monoclinic HfTi$_{2}$ZrS$_{8}$ (#10), neutral hafnium-on-titanium antisite defect (Hf$_{\mathrm{Ti}}$) (site 1 of 2), 24-atom supercell, referenced to the pure elements
functional: r2SCAN+rVV10
remark: doubtful: it includes the strain energy of another functional's geometry
formation energy: -0.8 eV

orthorhombic ordered W$_{0.8}$Mo$_{0.2}$Si$_{2}$ (#69), rhenium substituting for tungsten (Re$_{\mathrm{W}}$) (site 1 of 2), substituted fraction x = 1/12
functional: GGA-PBEsol
remark: doubtful
substitution energy: 0.2 eV

monoclinic Hf$_{2}$Zr$_{2}$AuCu (#12)
functional: GGA-PBE
remark: doubtful: it includes the strain energy of another functional's geometry
formation energy: -0.3 eV per atom

zincblende indium phosphide
functional: PBE+D3
bulk modulus: 61 GPa
measured: bulk modulus 72 GPa (zincblende)